First-principles data

We ran r2SCAN+rVV10 on a C_3≡Si• defect near the interface of SiO₂ on the polar faces of 4H-SiC (0.8 Å into the 4H-SiC from interface 1, the Si face, (0001), of 4H-SiC against SiO2, total charge 0, reaction: Si-H + NH3 → Si-NH2 + H2) (remark: one path at one site in one model; the bonds that change differ from those named; not checked against measurements) and found that its energy of the initial state relative to the neutral passivated site alone and NH3 in the gas is -0.02 eV and its energy of the final state relative to the neutral passivated site alone and NH3 in the gas is 0.08 eV.